First-principles data

[PBEsol] Ga1 Mg1 Se2 Te2 Tl1 [C2]: speed of sound (shear waves, polycrystal) = 1.595 km s⁻¹, Debye characteristic temperature from elastic data = 170.8 K
[PBEsol] K2CaPbO4 [P2/m]: speed of sound (shear waves, polycrystal) = 2.898 km s⁻¹, Debye characteristic temperature from elastic data = 383.9 K